Formula & Symmetry & Case & Method & Strain-induced change in total energy [meV per atom] & Mean in-plane stress σ$_{∥}$ (positive = tensile) [GPa] \\
\hline
sanmartinite (zinc tungstate) & - & (010) biaxial strain, ε = -2% & PET-MAD-S 1.6+D3(BJ) (machine-learned potential) & 7.206 & -5.405 \\
Pb6 S1 Se4 Te1 & P3m1 & (0001) biaxial strain, ε = +2.4% & PBEsol & 7.131 & 1.642 \\